[hybrid DFT (HSE06)] Cu2 Ga2 Mg1 Sr1 (11-20) (P-3m1), 8.5 Å thick film: average DOS within approximately ±0.2 eV of the Fermi level = 0.341 states/eV per atom
[DFT (r2SCAN)] Co1 Ga3 Ti2 (10-10) (P6_3/mmc), 4.3 Å thick film: average DOS within approximately ±0.2 eV of the Fermi level = 0.794 states/eV per atom, spin polarization near the Fermi level = -6.33 %, largest atomic spin magnetic moment = 1.140 μ_B
[DFT (LDA)] Ir4 Pd1 Sc5 (110) (P4/mmm), 4.5 Å thick film (remark: doubtful): average DOS within approximately ±0.2 eV of the Fermi level = 0.574 states/eV per atom
[optB88-vdW] Hf6 N1 Zr2 (111) (Fm-3m), 20.6 Å thick film: average DOS within approximately ±0.2 eV of the Fermi level = 1.156 states/eV per atom